First-principles data

Crystal & System & Method & Remark & d_min(Al–O) [Å] & Longest Al–O bond length [Å] & d(Al–S_ads) [Å] \\
\hline
OH-terminated amorphous Al2O3 (7.2 OH nm⁻²) & surface Al atom (bonded to 5 O, and to S of the adsorbate; 2.0 Å below the adsorbate-free surface's top heavy atom) beside intact adsorbed MeSH, surface coverage 0.90 nm⁻² & r2SCAN+rVV10 & one small patch, and a learned potential made the glass; the surface is metastable, as it has a lower form & 1.82 & 2.04 & 2.56 \\